First-principles data

We ran r²SCAN+rVV10 on the (10-17) face of ilmenite-type magnesium metastannate and found that its surface formation energy is 1.42 J/m^2.

When the (10-10) face of Cu2GaAlO4 (space group P-3m1) is calculated with r2SCAN, the surface formation energy is 0.97 J/m^2.

When the (102) face of Be2GeSiP4 (space group I-4) is calculated with r2SCAN, the surface formation energy is 1.22 J/m^2.

When the (112) face of TlICl4 (space group I4/mcm) is calculated with r2SCAN, the surface formation energy is 0.10 J/m^2.

When the (001) face of VFe6Ge (space group P4/mmm) is calculated with r2SCAN, the surface formation energy is 2.04 J/m^2.

When the (102) surface of SrCu2Si2 (space group I4/mmm) is calculated with PBEsol, the surface formation energy is 1.16 J/m^2.

When the (20-21) surface of Mg3BN3 (space group P63/mmc) is calculated with r2SCAN (remark: may be polar), the surface formation energy is 1.37 J/m^2.

When the (100) face of BaRh2Si2 (space group P21/c) is calculated with r2SCAN, the surface formation energy is 1.26 J/m^2.

When the (631) surface of Ta4Nb4Ru (space group I4/mmm) is calculated with r²SCAN+rVV10, the surface formation energy is 3.14 J/m^2.

When the (301) face of SrLaCuS3 (space group Pnma) is calculated with r2SCAN, the surface formation energy is 0.66 J/m^2.

When the (10-14) face of Pd3Ge4 (space group R-3m) is calculated with r²SCAN+rVV10, the surface formation energy is 1.10 J/m^2.

We ran r2SCAN on the (10-11) face of Zn3ScAlO6 (space group R3m) and found that its surface formation energy is 1.23 J/m^2.

We ran r2SCAN on the (100) face of LaNi2In2 (space group C2/m) (no spin) and found that its surface formation energy is 1.01 J/m^2.

When the (100) surface of Cu6TaNbTe8 (space group P-4m2) is calculated with r²SCAN+rVV10, the surface formation energy is 0.71 J/m^2.

When the (102) face of BeZnSi2As4 (space group I-4) is calculated with r2SCAN, the surface formation energy is 0.91 J/m^2.

When the (331) surface of CsCrN2 (space group Fd-3m) is calculated with r2SCAN, the surface formation energy is 0.67 J/m^2.

When the (010) face of K2NdAs5O15 (space group Cc) is calculated with r2SCAN (remark: perhaps lowered by a distortion), the surface formation energy is 0.63 J/m^2.

We ran r2SCAN on the (21-31) surface of Ca2Zn3Al6 (space group P-62m) and found that its surface formation energy is 1.08 J/m^2.

We ran r2SCAN on the (010) face of Er5Pt2Tl4 (space group Pbam) and found that its surface formation energy is 1.09 J/m^2.

We ran r2SCAN on the (221) face of HfZr2N (space group C2221) and found that its surface formation energy is 2.19 J/m^2.

We ran r²SCAN+rVV10 on the (120) face of Mg2CdZnS4 (space group Pmn21) and found that its surface formation energy is 0.65 J/m^2.

When the (010) face of Th3Mn (space group Cmcm) is calculated with r2SCAN, the surface formation energy is 0.96 J/m^2.

We ran r2SCAN on the (101) face of Hg3Se2S (space group Cc) and found that its surface formation energy is 0.21 J/m^2.

We ran r2SCAN on the (103) face of MgCdSi2P4 (space group I-4) (remark: may be polar) and found that its surface formation energy is 1.01 J/m^2.